According to PBEsol+SOC, a (10-10) film of BaSr (about 11 Å thick, with Cs for the outermost Ba) has a WF of 2.21 eV. According to vdW-DF, a (001)-oriented surface of tetragonal gallium monoxide (GaO) (No. 92) (slab thickness = 9.0 Å) has a WF of 5.23 eV. At the HSE06 level, a (001) film of CaIn2Ir4Sn4 (about 14 Å thick (on the ordered crystal's own axes)) shows a WF of 4.78 eV. According to HSE06, the (110) surface of RuNi4Al5 (P4/m) (13.6 Å film) has a WF of 3.99 eV. According to PBEsol, V substituting for Zr in a sheet of Hf2ZrS4Se2 (1 in 4) has a WF of 5.90 eV. According to HSE06, the hexagonal Ti3Zr3Ge2Si(10-10) surface (No. 189) (slab thickness = 12.1 Å) has a WF of 3.45 eV. At the HSE06 level, the orthorhombic NiLa2S(001) surface (No. 63) (slab thickness = 4.1 Å) shows a WF of 2.49 eV. According to LDA, the orthorhombic V2TiC2(010) surface (No. 71) (slab thickness = 4.0 Å) has a WF of 4.31 eV. At the r2SCAN+D3(BJ)-ATM level, the trigonal Y3Sb2Te(11-20) surface (No. 164) (slab thickness = 8.6 Å) shows a WF of 3.48 eV. At the AM05 level, the (100) surface of CuIn2AsSe2 (I-4m2) (6.3 Å film) (remark: doubtful) shows a WF of 4.35 eV. At the HSE06 level, a film with its surfaces parallel to the (100) planes of In3Y4Mg (~10 Å thick ({110} of the parent cubic lattice), outermost In replaced by Hg) shows a WF of 3.58 eV. At the HISS level, the orthorhombic GaPd2Y(100) surface (No. 62) (slab thickness = 10.9 Å) shows a WF of 4.34 eV. At the HISS+SOC level, the tetragonal AlZn2BaGe(100) surface (No. 107) (slab thickness = 6.7 Å) shows a WF of 3.48 eV. According to HISS, the orthorhombic NiFe5Hf6(001) surface (No. 71) (slab thickness = 13.2 Å) has a WF of 4.28 eV. According to HSEsol, a film with its surfaces parallel to the (010) planes of BiRh6Mg5 (~13 Å thick ({110} of the parent cubic lattice), outermost Mg replaced by Cd) has a WF of 4.60 eV. According to r²SCAN, the tetragonal Au2Y(001) surface (No. 139) (slab thickness = 8.9 Å) has a WF of 4.66 eV.